crystal, space group, method, result
NbTiLaO6, No. 33, r²SCAN shifted to the HSE06 gap, "RI at 589 nm (along a) 2.27; refractive index for 589 nm light polarised parallel to the b-axis 2.26; n (E ∥ c, λ = 589 nm) 2.37"
GaCd2AgSe4, No. 121, r²SCAN+rVV10 shifted to the HSE06 gap, "RI at 589 nm (polarization ⊥ c) 2.83; n (E ∥ c, λ = 589 nm) 2.74"
LiSr3BiO6, C2/c, r²SCAN shifted to the HSE06 gap, principal refractive index at 589 nm (axis inclined 39° to c) 1.94; refractive index at 589 nm for light polarized at 43° to a 1.94; refractive index for 589 nm light polarised parallel to the b-axis 1.95
IrLiNaF6, No. 163, r²SCAN shifted to the HSE06 gap, "RI at 589 nm (polarization ⊥ c) 1.65; n (E ∥ c, λ = 589 nm) 1.61"
Cu3K2CsP2, No. 166, r²SCAN+rVV10 shifted to the HSE06 gap, "RI at 589 nm (polarization ⊥ c) 3.32; n (E ∥ c, λ = 589 nm) 2.79"
Rb3Sc2NpTe6, C2/m, r²SCAN+rVV10 shifted to the HSE06 gap, index of refraction at 589 nm for light polarized perpendicular to the ab-plane 2.67; refractive index at 589 nm for light polarized at 16° to a 3.21; refractive index for 589 nm light polarised at an angle of 16° to the b-axis 3.50
Pu2BaNa2O7, No. 139, r²SCAN shifted to the HSE06 gap, "RI at 589 nm (polarization ⊥ c) 2.13; n (E ∥ c, λ = 589 nm) 2.14"
KMo2O2F9, P2/c, r²SCAN+rVV10 shifted to the HSE06 gap, refractive index at 589 nm for light polarized at 7° to a 1.69; refractive index for 589 nm light polarised parallel to the b-axis 1.71; index of refraction at 589 nm almost perpendicular to the ab-plane 1.81
BaLi2SiSe4, No. 121, r²SCAN+rVV10 shifted to the HSE06 gap, "RI at 589 nm (polarization ⊥ c) 2.36; n (E ∥ c, λ = 589 nm) 2.34"
AcYO2S, No. 99, r²SCAN shifted to the HSE06 gap, "RI at 589 nm (polarization ⊥ c) 2.10; n (E ∥ c, λ = 589 nm) 2.09"
LiBa4CuO10C2, No. 121, r²SCAN shifted to the HSE06 gap, "RI at 589 nm (polarization ⊥ c) 1.98; n (E ∥ c, λ = 589 nm) 1.84"
Sr2CoSbO6, C2/m, r²SCAN+U shifted to the HSE06 gap, refractive index for 589 nm light polarised parallel to the b-axis 2.12; principal refractive index at 589 nm (axis inclined 3° to c) 2.13; refractive index at 589 nm for light polarized almost perpendicular to the bc plane 2.39
Bi2Ba6SbP, No. 14, r²SCAN+rVV10 shifted to the HSE06 gap, refractive index at 589 nm for light polarized at 21° to a 3.93; principal refractive index at 589 nm (axis inclined 14° to c) 4.01; refractive index for 589 nm light polarised parallel to the b-axis 4.21
NaLi2FeCO7P, No. 4, r²SCAN+U shifted to the HSE06 gap, refractive index for 589 nm light polarised parallel to the b-axis 1.59; refractive index at 589 nm for light polarized at 36° to a 1.66; principal refractive index at 589 nm (axis inclined 30° to c) 1.68
SrCaCuF6, P-31c, r²SCAN shifted to the HSE06 gap, "RI at 589 nm (polarization ⊥ c) 1.42; n (E ∥ c, λ = 589 nm) 1.41"
MnPbLi2F6, No. 146, r²SCAN+U shifted to the HSE06 gap, "RI at 589 nm (polarization ⊥ c) 1.66; n (E ∥ c, λ = 589 nm) 1.65"
AlH4, No. 162, r²SCAN+rVV10 shifted to the HSE06 gap, "RI at 589 nm (polarization ⊥ c) 1.69; n (E ∥ c, λ = 589 nm) 1.54"
Cs2MgMnBr6, R-3m, r²SCAN+U+rVV10 shifted to the HSE06 gap, "RI at 589 nm (polarization ⊥ c) 1.86; n (E ∥ c, λ = 589 nm) 1.87"
MoW3Te2Se6, No. 156, r²SCAN shifted to the HSE06 gap + SOC, "RI at 589 nm (polarization ⊥ c) 4.63; n (E ∥ c, λ = 589 nm) 3.49"
NpY2K2S6, No. 12, r²SCAN+rVV10 shifted to the HSE06 gap, index of refraction at 589 nm for light polarized perpendicular to the ab-plane 2.04; RI at 589 nm (along a) 2.23; refractive index for 589 nm light polarised parallel to the b-axis 2.23
PoO4Se, No. 46, r²SCAN shifted to the HSE06 gap + SOC, "RI at 589 nm (along a) 2.42; refractive index for 589 nm light polarised parallel to the b-axis 2.23; n (E ∥ c, λ = 589 nm) 2.23"
CuSr2O2F2, No. 139, r²SCAN shifted to the HSE06 gap, "RI at 589 nm (polarization ⊥ c) 2.37; n (E ∥ c, λ = 589 nm) 1.67"
GaY3O6, No. 36, r²SCAN shifted to the HSE06 gap, "RI at 589 nm (along a) 1.92; refractive index for 589 nm light polarised parallel to the b-axis 1.92; n (E ∥ c, λ = 589 nm) 1.95"
C14H10N4O6Zn, No. 2, r²SCAN+rVV10 shifted to the HSE06 gap, refractive index at 589 nm for light polarized at 49° to a 1.47; principal refractive index at 589 nm (axis inclined 37° to c) 1.80; refractive index at 589 nm for light polarized at 42° to a 2.05
Pb2US4, Pbam, r²SCAN+rVV10 shifted to the HSE06 gap, "RI at 589 nm (along a) 3.15; refractive index for 589 nm light polarised parallel to the b-axis 2.91; n (E ∥ c, λ = 589 nm) 3.16"
TiRb2Cl4, No. 139, r²SCAN+U+rVV10 shifted to the HSE06 gap, "RI at 589 nm (polarization ⊥ c) 1.71; n (E ∥ c, λ = 589 nm) 1.70"
Tl3K2CsF6, No. 12, r²SCAN shifted to the HSE06 gap, principal refractive index at 589 nm (axis inclined 31° to c) 1.75; refractive index at 589 nm for light polarized at 44° to a 1.79; refractive index for 589 nm light polarised parallel to the b-axis 1.80
CuC3N3H4Br, P-1, r²SCAN+rVV10 shifted to the HSE06 gap, refractive index at 589 nm for light polarized at 54° to a 1.70; principal refractive index at 589 nm approximately along b* 1.87; principal refractive index at 589 nm (axis inclined 34° to c) 1.95
C14H12AgN3O5, No. 2, r²SCAN+rVV10 shifted to the HSE06 gap, refractive index at 589 nm for light polarized almost perpendicular to the bc plane 1.60; refractive index for 589 nm light polarised at an angle of 27° to the b-axis 2.03; principal refractive index at 589 nm (axis inclined 41° to c) 2.14
C10H11Cl2NO2, No. 7, r²SCAN+rVV10 shifted to the HSE06 gap, refractive index for 589 nm light polarised parallel to the b-axis 1.68; index of refraction at 589 nm for light polarized perpendicular to the ab-plane 1.85; RI at 589 nm (along a) 1.90
C8H6N2O4, C2221, r²SCAN+rVV10 shifted to the HSE06 gap, "RI at 589 nm (along a) 1.73; refractive index for 589 nm light polarised parallel to the b-axis 2.40; n (E ∥ c, λ = 589 nm) 1.79"
TlRb2SbF6, No. 146, r²SCAN shifted to the HSE06 gap + SOC, "RI at 589 nm (polarization ⊥ c) 1.68; n (E ∥ c, λ = 589 nm) 1.65"